Calculated properties

Compound; Space group; System; Functional; Remark; Result
Mg2AsI; No. 160; -; GW (G₀W₀@PBEsol); -; calculated energy gap 1.61 eV
LaLi4Rb; No. 191; -3% [0001] uniaxial strain; MACE-MPA-0 (machine-learned potential); -; volume per atom 35.9 Å3/atom
FeSi-type RuSi; P213; -; LDA; -; incompressibility 240 GPa
In4PAs2Sb; No. 38; -; PBE; -; volume per atom 30.4 Å3/atom
TiWGe2Si2; C2; -; r2SCAN; -; "a 4.758 Å; lattice parameter b 8.595 Å; lattice parameter c 4.905 Å; mass density 8.187 g/cm³; avg. NN distance rNN 2.533 Å; β angle of the conventional unit cell 118.8 degrees"
FeMgO3; No. 148; -; CHGNet 0.3.0 (machine-learned potential); -; volume per atom 10.4 Å3/atom
ReSSe; No. 187; -; PBE+D3(BJ); doubtful; lattice parameter c 12.32 Å
Zr2GeSiO8; I-4; -; GLLB-SC; -; calculated direct band gap 7.065 eV